Computed values

At the transition-state theory on optB88-vdW//r²SCAN+rVV10 level, the reaction SiH4 → SiH3* + H* (opening one of the surface's Si-O bonds) on dried amorphous SiO2, with strained, exposed Si and 1.4 free OH per nm² (1.45 nm² cell, gas at 10 Pa) (remark: r2SCAN+rVV10 missed its lab check on sticking probabilities; one patch of a glass that a learned potential made; the slab has a lower form) shows a Arrhenius activation energy of the reaction from the adsorbed state (250 °C) of 0.45 eV, a log10 of the rate constant of the reaction from the adsorbed state in s⁻¹ (250 °C) of 6.6, a log10 of the reverse rate constant in s⁻¹ (250 °C) of -1.7 and a log10 of the forward rate per site in s⁻¹, ignoring the reverse reaction (250 °C) of 0.3.

At the transition-state theory on r²SCAN+rVV10 level, the reaction N-H* + HfCl4 → N-HfCl3* + HCl at a full inhibitor layer of acetic acid (bound by AcOH + NH2* → C2H3O2* + NH3; 4.3 per nm²) on amorphous Si3N4 with 4.3×10¹⁴ cm⁻² NH2 and 4.3×10¹⁴ cm⁻² NH (1.16 nm² supercell, gas pressure 10 Pa) (remark: not checked against measurements; its edge-sharing tetrahedra may be unusually reactive; one patch of a glass that a learned potential made; the slab has a lower form; with estimated vibrations) shows a Arrhenius activation energy of the reaction from the adsorbed state (250 °C) of 2.14 eV, a log10 of the prefactor of the reaction from the adsorbed state in s⁻¹ (250 °C) of 13.1, a log10 of the rate constant of the reaction from the adsorbed state in s⁻¹ (250 °C) of -7.5 and a log10 of the reaction probability per collision (250 °C) of -8.1.